First-principles data

[r2SCAN meta-GGA] PdAu7Ag4 in P-1, neutral Ag vacancy (next to 3 Ag and 9 Au), 24-atom cell: density of states within about 0.4 eV of the Fermi level = 0.278 states/eV per atom
[r2SCAN meta-GGA] ordered Ta0.75Nb0.25P in Pmm2: density of states within about 0.4 eV of the Fermi level = 0.164 states/eV per atom
[HSE06 hybrid DFT] ordered AmAs0.25P0.75 in Pm-3m: density of states within about 0.4 eV of the Fermi level = 0.874 states/eV per atom, spin polarisation near the Fermi level = 89.54 %, largest spin moment on one atom = 5.989 μB
[r2SCAN meta-GGA] Sc3Pt2Al in C2/m, Ga substituting for Al, 1 in 6: density of states within about 0.4 eV of the Fermi level = 0.574 states/eV per atom
[r2SCAN meta-GGA] HfMo2S6 in P-31m: density of states within about 0.4 eV of the Fermi level = 0.512 states/eV per atom
[r2SCAN meta-GGA] ZrTi2PdO in I4/mcm, point defect C_O, 1 in 6: density of states within about 0.4 eV of the Fermi level = 0.764 states/eV per atom
[optB88-vdW] L12 Pt3Sn in Pm-3m, point defect Li_Sn, 1 in 8: density of states within about 0.4 eV of the Fermi level = 0.461 states/eV per atom
[GGA-PBEsol] La2PdAgGe2 in P-6m2: density of states within about 0.4 eV of the Fermi level = 0.712 states/eV per atom
[GGA-PBEsol] HfZr3Zn2In5 in Pm: density of states within about 0.4 eV of the Fermi level = 0.466 states/eV per atom, shear modulus (Hill average) = 58.69 GPa, Young's modulus (Hill average) = 147.6 GPa, highest zone-centre vibration of the computed cell = 222.3 cm⁻¹, energy of mixing from Zr4Zn2In5 and Hf4Zn2In5 in the P2/m structure = -2.470 meV/atom, Poisson's ratio (Hill average) = 0.257
[HSE06 hybrid DFT] TaWCr2 in P4/mmm: density of states within about 0.4 eV of the Fermi level = 0.522 states/eV per atom
[r2SCAN meta-GGA] CrPt12Sn3 in P4/mmm: density of states within about 0.4 eV of the Fermi level = 0.641 states/eV per atom, spin polarisation near the Fermi level = 34.72 %, largest spin moment on one atom = 3.321 μB
[HSE12] LaB4C4 in P-6m2: density of states within about 0.4 eV of the Fermi level = 0.249 states/eV per atom
[r²SCAN+SOC] W3Cr2N5 in P-6m2: density of states within about 0.4 eV of the Fermi level = 0.687 states/eV per atom
[GGA-PBEsol] Pt2PdAl in Fmmm: density of states within about 0.4 eV of the Fermi level = 0.552 states/eV per atom
[r2SCAN meta-GGA] Sc4AuGa3 in P4/mmm, neutral point defect Sc_Ga (site 1 of 2), 32-atom cell: density of states within about 0.4 eV of the Fermi level = 0.727 states/eV per atom
[HSE06 hybrid DFT] Ca2Pd6Sb in C2/m, Li substituting for Pd (10-fold site), 1 in 24: density of states within about 0.4 eV of the Fermi level = 0.370 states/eV per atom
[DFT-LDA] Ni3Ag3Au2In16 in I222: density of states within about 0.4 eV of the Fermi level = 0.431 states/eV per atom
[r²SCAN+SOC] La3PbC in R-3m, point defect Al_Pb, 1 in 7: density of states within about 0.4 eV of the Fermi level = 0.493 states/eV per atom
[GGA-PBEsol] Hf2Ti2NiPd in Pmn2_1: density of states within about 0.4 eV of the Fermi level = 1.059 states/eV per atom, energy of mixing from HfTiNi and HfTiPd in the Pnma structure = 6.865 meV/atom
[r2SCAN meta-GGA] MgIn2 in C2/c: density of states within about 0.4 eV of the Fermi level = 0.376 states/eV per atom
[r²SCAN+SOC] La4PtSeS2 in Imma: density of states within about 0.4 eV of the Fermi level = 0.648 states/eV per atom
[GGA-PBEsol] CrRhPt14 in P4/mmm: density of states within about 0.4 eV of the Fermi level = 1.364 states/eV per atom, spin polarisation near the Fermi level = 14.41 %, largest spin moment on one atom = 2.434 μB
[PBEsol+SOC] GdAgCu4 in F-43m: density of states within about 0.4 eV of the Fermi level = 0.506 states/eV per atom, largest spin moment on one atom = 6.785 μB, largest orbital moment on one atom, in size = 0.036 μB
[GGA-PBEsol] Ta2Fe3Co in R-3m, neutral point defect Co_Fe, 24-atom cell: density of states within about 0.4 eV of the Fermi level = 1.251 states/eV per atom, spin polarisation near the Fermi level = -7.22 %, net spin moment of the cell = 13.17 μB, largest spin moment on one atom = 1.248 μB